DFT results

Mn substituting for B (MnB) in zinc-blende BN (charge +2, spin 1, about Td symmetry, nucleus: B with 4 N at 1.56 to 1.58 Å, 4.44 Å from the atom with the most spin, mean of 12 alike) was studied in HSE06 hybrid DFT (remark: in a test radical the isotropic part was over 25% off the all-electron value), where its smallest-magnitude ¹¹B A-tensor principal component equals -0.19 MHz, its intermediate-magnitude principal value of the ¹¹B hyperfine tensor equals -0.27 MHz, its ¹¹B hyperfine tensor eigenvalue of largest magnitude equals 0.66 MHz and its core polarisation term of the ¹¹B isotropic HFCC equals -0.01 MHz.